First-principles data

Q: What does DFT (LDA) give for ordered Cd0.5Zn0.5ClBr (space group Cm)?
A: The me* is 0.29 m_e.

Q: What does PW91 give for ordered Sn0.375Si0.625 (space group C2/c) (remark: doubtful: it includes the strain energy of another functional's geometry)?
A: The E_form is 0.1 eV/atom.